Crystal; Symmetry; System; Method; Result
Ga₃YO₆; R3, no. 146; -; SevenNet-0 (machine-learned potential); formation energy -2.24 eV/atom
Ga₄Se₃S; P3m1, no. 156; Si_Ga center (site 3 of 4), 25% Si doping; PBE0; calculated gap between filled and empty levels 0.000 eV